Simulation summary

dissociative ionization of gaseous Nb(SiH3)Cl4 into Nb(SiH3)Cl3 + Cl⁺ + 2 e⁻ by electron impact / PBE0-D3(BJ)//ωB97X-D3(BJ) (remark: not checked against measurements) / thermochemical threshold at 0 K: 16.32 eV